| formula | space group | theory | result |
|---|---|---|---|
| AuRuLa<sub>2</sub> | P4/mmm | DFT-r2SCAN | avg. Im ε<sub>inter</sub> for λ from 800 to 2500 nm 26 |
| C8H14AgNO5S | P-1 | r2SCAN+rVV10 | electric field gradient (EFG) V<sub>zz</sub> at silver nuclei -16.9 ×10²¹ V/m²; quadrupole asymmetry parameter for silver 0.38; electric field gradient (EFG) V<sub>zz</sub> at nitrogen nuclei -4.92 ×10²¹ V/m²; quadrupole asymmetry parameter for nitrogen 0.82; magnitude of C<sub>Q</sub>(N) 2.43 MHz; highest ν<sub>NQR</sub>(N) 2.32 MHz |